We ran r2SCAN+rVV10//rev-vdW-DF2 on splitting of chemisorbed CH₃CH₂CH₂CH into adsorbed CH₃CH₂CH₂C and a hydrogen adatom on Si-terminated NbSi₂(101̄2) (remark: not checked against measurements) and found that its reaction energy (each species adsorbed separately) is -0.22 eV. We ran rev-vdW-DF2 on the H-transfer step from adsorbed CH₃NHCH₂ to the Rh(111) surface, CH₃NHCH₂* → CH₃NHCH* + H* (remark: not checked against measurements) and found that its reaction energy (each species adsorbed separately) is -0.15 eV. We ran rev-vdW-DF2 on the reaction CH2NH2* → CH2NH* + H* on Si-terminated PtSi(011) (axes b < a < c) (remark: not checked against measurements) and found that its reaction energy (each species adsorbed separately) is -0.43 eV. We ran rev-vdW-DF2 on splitting of chemisorbed CHOH into adsorbed HCO and a hydrogen adatom on Si-terminated CoSi₂(111) (remark: not checked against measurements) and found that its reaction energy (each species adsorbed separately) is -0.50 eV. When MoH(CO)* dissociation into MoH* and CO* on Mo(110) is calculated with rev-vdW-DF2 (remark: this method puts whole depositions too far uphill), the reaction energy (each species adsorbed separately) is 0.53 eV. We ran optB88-vdW//rev-vdW-DF2 on the reaction Ru(chd)* + O* → Ru(cyclo[CH2CHCHCHCHCH])* + OH* on Ru(10-15) (chd: 1,3-cyclohexadiene) (remark: this method puts whole depositions too far uphill) and found that its reaction energy (each species adsorbed separately) is -0.06 eV. When the reaction CH3CH* → CH3* + CH* on Si-terminated tetragonal MoSi2(112) is calculated with rev-vdW-DF2 (remark: not checked against measurements; the surface itself rearranges), the reaction energy (each species adsorbed separately) is -0.73 eV. When the H-transfer step from adsorbed CH₃CH(CH₃)O to the Ni(111) surface, CH₃CH(CH₃)O* → CH₃C(CH₃)O* + H* is calculated with optB88-vdW//rev-vdW-DF2 (remark: not checked against measurements), the reaction energy (each species adsorbed separately) is 0.34 eV. We ran optB88-vdW//r2SCAN+rVV10 on the reaction O-H* + Mo(NtBu)2(NMe2)2 → O-Mo(NtBu)(NHtBu)(NMe2)2* (Mo(NtBu)2(NMe2)2 = bis(tert-butylimido)bis(dimethylamido)molybdenum) on model native oxide of Mo: a-MoO₃, 4.1 OH nm⁻² (A = 1.46 nm² per cell) (remark: not checked against measurements; one patch of a glass that a learned potential made) and found that its reaction energy (from the separated reactants to the adsorbed products) is -2.39 eV. When the reaction Al(CH3CH(CH2)CH3)2(CH3CH(CH3)O)* → Al(CH3CH(CH2)CH3)(CH3CH(CH3)O)* + CH3CH(CH2)CH3* on Al-terminated Al3Ti(110) is calculated with optB88-vdW//rev-vdW-DF2 (remark: this method puts whole depositions too far uphill), the reaction energy (each species adsorbed separately) is -0.19 eV. We ran rev-vdW-DF2 on SiHBr(ads) → SiBr(ads) + H(ads) on Si-terminated C54-phase TiSi₂(111) (remark: not checked against measurements) and found that its reaction energy (each species adsorbed separately) is 0.03 eV. We ran optB88-vdW//r2SCAN+rVV10 on the reaction Mo(PhEt)(PhEt·H)* + H2 → MoH(PhEt)* + PhEt·H2 on amorphous SiO2 with 4.1 OH per nm², carrying the product of O-H* + Mo(PhEt)2 → O-Mo(PhEt)(PhEt·H)* (1.45 nm² cell) (remark: not checked against measurements; one patch of a glass that a learned potential made; the precursor's own reaction is doubtful; the slab has a lower form) and found that its reaction energy (from the separated reactants to the adsorbed products) is 0.52 eV, its reaction energy (from the separated reactants to the separated products) is 1.88 eV and its desorption energy of the gaseous product is 1.36 eV. We ran optB88-vdW//r2SCAN+rVV10 on the reaction O-H* + HfCl4 → O-HfCl3* + HCl at a full inhibitor layer of butylphosphonic acid (bound by BuPO3H2 + OH* → PC4H10O3* + H2O; 3.3 per nm²) on non-crystalline HfO₂ with 6.7 surface OH groups per square nanometer (A = 1.19 nm² per cell) (remark: not checked against measurements; one patch of a glass that a learned potential made) and found that its reaction energy (from the separated reactants to the adsorbed products) is -0.53 eV and its reaction energy (from the separated reactants to the separated products) is -0.72 eV. When the elementary step Ir(PF₃)₃* → Ir(PF₃)₂* + PF₃* on Si-terminated IrSi(011) (b < a < c setting) is calculated with r2SCAN+rVV10//rev-vdW-DF2 (remark: this method puts whole depositions too far uphill), the reaction energy (each species adsorbed separately) is -0.56 eV. We ran HSE06-D3(BJ)//r2SCAN+rVV10 on the reaction aniline → NHPh* + H* (by N-H scission) on non-crystalline InGaZnO₄ with 6.9 surface OH groups per square nanometer (A = 1.16 nm² per cell) (remark: not checked against measurements; one patch of a glass that a learned potential made; the slab has a lower form) and found that its reaction energy (from the separated reactants to the adsorbed products) is -1.27 eV. When the elementary step CH₃C(CH₂)N* + O* → CH₃C(CH)N* + OH* on W(110) is calculated with r2SCAN+rVV10//rev-vdW-DF2 (remark: not checked against measurements), the reaction energy (each species adsorbed separately) is 0.77 eV. We ran r2SCAN+rVV10//rev-vdW-DF2 on the reaction Mo(N(CH3)2)* → Mo* + N(CH3)2* on Mo/N-terminated β-Mo2N(001) (remark: this method puts whole depositions too far uphill) and found that its reaction energy (each species adsorbed separately) is 0.64 eV. When the H-transfer step from adsorbed NH₂ to the Ir(211) surface, NH₂* → NH* + H* is calculated with r2SCAN+rVV10//rev-vdW-DF2 (remark: not checked against measurements), the reaction energy (each species adsorbed separately) is 0.07 eV. When CHOH* → CH* + OH* on the Ni/Si-terminated NiSi(010) surface (b < a < c) is calculated with rev-vdW-DF2 (remark: not checked against measurements), the reaction energy (each species adsorbed separately) is -1.35 eV. We ran RPBE//rev-vdW-DF2 on the elementary step CH₃CHC* + O* → CH₂CHC* + OH* on Co(0001) (remark: not checked against measurements) and found that its reaction energy (each species adsorbed separately) is 0.58 eV. When the reaction [CH3O]* + Hf(NMe2)4 → NMe2* + [CH3O]Hf(NMe2)3 (Hf(NMe2)4 = tetrakis(dimethylamido)hafnium) at a full inhibitor layer of trimethoxy(propyl)silane (bound by Si(nPr)(OMe)3 → SiC5H13O2* + CH3O*; 1.7 per nm²) on TiN (100), bare (A = 1.78 nm² per cell) is calculated with r2SCAN+rVV10 (remark: not checked against measurements; other bonds change too; the separated products may be too high), the reaction energy (from the separated reactants to the separated products) is 0.67 eV. We ran rev-vdW-DF2 on r2SCAN+rVV10 geometries on the reaction La-O + HF → La-F + H-O of one molecule with one La-O bond in LaAlO₃ in the amorphous state (a single bond of length 2.53 Å selected for low TS energy, target La bound to 6 O, departing O bound to 1 Al plus 3 La at 96°, 98° and 174° from the bond) (remark: the same calculation in r2SCAN+rVV10 missed its lab check on reaction energies; a learned potential made the glass; other bonds change too; the search is unsure in glasses with a metal; the molecule falls apart with no barrier; the attacked bond doesn't fully break) and found that its reaction energy (from the free gas and the empty glass, negative if favourable) is -1.80 eV. When splitting of chemisorbed CH₂NH₂ into adsorbed CH₂NH and a hydrogen adatom on Al-terminated Al₃Ta(110) is calculated with optB88-vdW//rev-vdW-DF2 (remark: not checked against measurements), the reaction energy (each species adsorbed separately) is 0.56 eV. We ran RPBE//rev-vdW-DF2 on the dissociation of adsorbed Co(CH₂CHCH₂) into adsorbed Co(CH₂CHCH) and H on Co/Si-terminated CoSi(100) at a preadsorbed Si coverage of 15.4 nm⁻² (in-plane cell area 1.17 nm²) (remark: this method puts whole depositions too far uphill; the surface itself rearranges; the layer rearranges into a higher form than its reference, and a lower one may exist) and found that its reaction energy (each species adsorbed separately) is 0.13 eV. We ran HSE06-D3(BJ)//r2SCAN+rVV10 on the reaction Si-H* + RuO4 → Si-(RuO4·H)* on Si(100)-(2×1), with one H on each dimer atom (1.18 nm² cell) (remark: not checked against measurements) and found that its reaction energy (from the separated reactants to the adsorbed products, with the surface annealed) is -3.76 eV. We ran r2SCAN+rVV10//rev-vdW-DF2 on the reaction Al(CH3CH(CH2)CH3)Br* → Al(CH3CH(CH2)CH3)* + Br* on Al/Sc-terminated Al3Sc(111) (remark: this method puts whole depositions too far uphill) and found that its reaction energy (each species adsorbed separately) is -0.06 eV. When the reaction SiH2CH3* → SiH(CH3)* + H* (decomposition of an adsorbed fragment; the group's H moves to a surface Si atom that is three or more bonds from its site, and its Si atom bonds to a surface Ge atom that is two bonds from its site) at the two atoms of one dimer (Si-SiH2CH3 and Si-H) on otherwise clean Si₀.₅Ge₀.₅(001)-(2×1) coherently strained to Si (−2.0% strain) (A = 2.36 nm² per surface cell) is calculated with RPBE//r2SCAN+rVV10 (remark: not checked against measurements; a state with two lone dangling bonds may have a lower, spin-polarized form; one random arrangement of the alloy), the reaction energy is 0.24 eV. When the etch step *AlF2 + HF(g) → *AlF2-F + H (on 1 O) (HF splitting its H-F bond; once the site has reacted with 2 HF) on bare α-Al2O3(0001) (1.37 nm² cell) is calculated with rev-vdW-DF2//r2SCAN+rVV10 (remark: not checked against measurements), the reaction energy (from the separated reactants to the product) is -3.19 eV. We ran HSE06-D3(BJ)//r2SCAN+rVV10 on the reaction C-H* + Hf(NMe2)4 → C-Hf(NMe2)3* + HNMe2 (ligand exchange on a hydrogen-ended surface) on diamond(111), with one H on each top C atom (0.88 nm² cell) (remark: not checked against measurements) and found that its reaction energy (from the separated reactants to the separated products) is 1.09 eV and its reaction energy (from the separated reactants to the separated products, at the best site found) is 1.00 eV. When the reaction thiophene → C4H4S* (with its ring open) on pristine Cu(111) (A = 0.88 nm² per cell) is calculated with optB88-vdW//r2SCAN+rVV10 (remark: not checked against measurements), the reaction energy (from the separated reactants to the adsorbed products) is -0.25 eV. When the reaction OH* + BuSH → SBu* + H2O (BuSH = butanethiol) on hydroxylated hexagonal La2O3(0001), with 10.0 OH per nm² (1.20 nm² cell) is calculated with rev-vdW-DF2//r2SCAN+rVV10 (remark: not checked against measurements; the slab has a lower form; the surface has many forms, and lower ones may exist), the reaction energy (from the separated reactants to the adsorbed products) is -0.93 eV, the reaction energy (from the separated reactants to the separated products) is -0.20 eV and the desorption energy of the gaseous product is 0.73 eV. When *CHCHCHC → *CCHCHC + *H on theta-CuAl₂(001) (Al-terminated) is calculated with r2SCAN+rVV10//rev-vdW-DF2 (remark: not checked against measurements), the reaction energy (each species adsorbed separately) is 0.81 eV.